With r2SCAN, we obtain for KBaAsO4 (space group Pnma, No. 62) a bulk over shear modulus of 2.56, a longitudinal sound speed of 4.27 km/s, a transverse sound speed of 2.16 km/s, a mean sound speed of 2.42 km/s, a Debye temperature of 281 K and a minimum lattice thermal conductivity of 0.73 W/(m K). Calculations on Li3CrO4 (space group P212121) with r2SCAN+U yield an elastic constant (C11) of 82.0 GPa, an elastic constant (C12) of 47.7 GPa, an elastic constant (C13) of 44.0 GPa, an elastic constant (C22) of 116 GPa, an elastic constant (C23) of 61.6 GPa and an elastic constant (C33) of 114 GPa.